Calculated properties

Q: What does PBEsol give for the band of the Si-O stretch of OH bonded to Si (mixed with the motion of the slab's own bonds; one mode per cell) at the reacting site before the step O-HfCl3* + H2S → O-HfCl2(SH)* + HCl (earlier: HfCl4 binds at O-H and loses Cl as HCl) on α-cristobalite SiO₂(101) slab bearing 4.9 single silanols (≡Si-OH) per square nanometer of surface (1.6 nm² cell)?
A: The ⟨d⟩ of the stretching bonds is 1.628 Å.

Task: estimate the rev-vdW-DF2 result for the band of the C-H stretch of CH3 bonded to Si (mixed with the antisymmetric C-H stretch of CH3 bonded to N; one mode per cell) at the reacting site after the step SiMe3(NMe2) → SiMe3* + NMe2* on bare β-Ga2O3(010) (1.4 nm² cell) (remark: the product may have lower forms).
Answer: ⟨d⟩ of the stretching bonds 1.105 Å

Q: What does rev-vdW-DF2 give for the band of the Ti-N stretch of N bonded to Mo and five Ti (one mode per cell) at the reacting site after the step MoO2Cl2 → MoO2Cl* + Cl* on bare TiN(100) (1.2 nm² cell) (remark: the product may have lower forms)?
A: The ⟨d⟩ of the stretching bonds is 2.189 Å.

Q: What does rev-vdW-DF2 give for the band of the symmetric C-H stretch of CH3 bonded to C (one mode per cell) at the reacting site after the step Pt(MeCp)Me3 → Pt(MeCp)Me2* + Me* on Ru(0001), with a quarter layer of O in hcp hollows (2×2) (1.0 nm² cell) (remark: the product may have lower forms)?
A: The ⟨d⟩ of the stretching bonds is 1.103 Å.

Q: What does PBEsol give for the band of the antisymmetric Hf-O stretch of OH bonded to two Hf (mixed with the symmetric Hf-O stretch of OH bonded to two Hf; bend of OH bonded to two Hf; 4 modes per cell) on hydroxylated m-HfO₂(001) with 7.6 bridging OH/nm² (1.1 nm² cell)?
A: The ⟨d⟩ of the stretching bonds is 2.148 Å.

Q: What does PBEsol give for the band of the C-H stretch of CH3 bonded to N (the higher in wavenumber of 2 such; one mode per cell) at the reacting site after the step SiMe3(NMe2) → SiMe3* + NMe2* on clean β-Si₃N₄(0001) slab (1.5 nm² cell) (remark: the product may have lower forms)?
A: The ⟨d⟩ of the stretching bonds is 1.106 Å.

Task: estimate the rev-vdW-DF2 result for the band of the Si-H stretch of SiH2 bonded to two O (the higher in wavenumber of 2 such; one mode per cell) at the reacting site after the step O-H* + O-SiH3* → (O)2SiH2* + H2 (earlier: SiH3(NiPr2) binds at O-H and loses NiPr2 as HNiPr2) on amorphous InGaZnO₄ surface with 6.9 OH groups per nm² (1.2 nm² cell) (remark: one small patch, and a learned potential made the glass; the product may have lower forms).
Answer: ⟨d⟩ of the stretching bonds 1.493 Å

Q: What does PBEsol give for the band of the antisymmetric Ti-N stretch of N bonded to two C, Ir and Ti (mixed with the skeletal bend at N bonded to two C, Ir and Ti; one mode per cell) at the reacting site after the step Ti(NMe2)4 → Ti(NMe2)3* + NMe2* on Ir(111) (clean) (1.0 nm² cell) (remark: the product may have lower forms)?
A: The ⟨d⟩ of the stretching bonds is 2.030 Å.

Q: What does rev-vdW-DF2 give for the band of the symmetric Ge-H stretch of GeH3 bonded to Si (one mode per cell) at the reacting site after the step Ge2H6(g) → GeH3* + GeH3* (at the two atoms of one dimer (bare Si and bare Ge)) on otherwise H-terminated Si(001)-2×1 (2.4 nm² cell) (remark: the product may have lower forms)?
A: The ⟨d⟩ of the stretching bonds is 1.543 Å.

Q: What does PBEsol give for the band of the O-H stretch of OH bonded to two Al (the higher in wavenumber of 2 such; 3 modes per cell) at the reacting site before the step Ru(chd)(CO)3 → Ru(chd)(CO)2* + CO (chd = 1,3-cyclohexadiene) on hydroxylated α-Al₂O₃(0001) with a bridging OH density of 15.3 nm⁻² (1.4 nm² cell)?
A: The ⟨d⟩ of the stretching bonds is 0.968 Å.

Q: What does PBEsol give for the band of the O-H stretch of OH bonded to Si (3 modes per cell) at the reacting site before the step O-H* + SiMe3(NMe2) → O-SiMe3* + HNMe2 on Si₀.₅Ge₀.₅(100) with every dimer's Si capped by OH and its Ge by H, the OH groups on alternate sides of the row (1.2 nm² cell) (remark: one random arrangement of the alloy)?
A: The ⟨d⟩ of the stretching bonds is 0.973 Å.

Q: What does rev-vdW-DF2 give for the band of the Al-O stretch of OH bonded to Al and Hf (one mode per cell) at the reacting site after the step O-H* + HfCl4 → O-HfCl3* + HCl on AlN(101̄0) surface with each top-layer Al capped by one OH and each top-layer N by one H (0.9 nm² cell) (remark: the product may have lower forms)?
A: The ⟨d⟩ of the stretching bonds is 1.787 Å.